Calculated properties

a-(In2O3)0.626(Ga2O3)0.243(HfO2)0.131 by r²SCAN with HSE06's shift (remark: a learned potential made the glass) -> index of refraction (n) for 633 nm light 2.062